Simulation summary

clean Mo(110) surface after addition of 4.8 H/nm², recoil ejection of MoH from the surface, MoH kicked as a unit along the outward surface normal, shared ligands included, 10 Mo-Mo, 1 Mo-H and 2 H-Mo surface bonds, Mo 1.10 Å below the topmost atom, 0.84 nm² supercell, T = 0 K, one 7.958 eV recoil trajectory, fragment taken as the kicked atoms with whatever ligands clung to them, less any lost / r2SCAN molecular dynamics / magnetic moment within the departing fragment's atomic spheres (at 150.39 fs) 4.47 μB / magnetic moment within the departing fragment's atomic spheres (at 198.79 fs) 4.53 μB